Computed values

According to r2SCAN meta-GGA, carbon at an interstitial site (C(i)) in CoTi [Pm-3m, No. 221] (C at its preferred site, with 2 Co and 4 Ti in its coordination shell) (remark: run without spin, though r2SCAN and PBEsol would make the crystal ferromagnetic) has a minimum C-Co distance of 1.90 Å, a minimum C-Ti distance of 2.05 Å and a distance from C to the nearest ideal Co lattice site of 1.48 Å.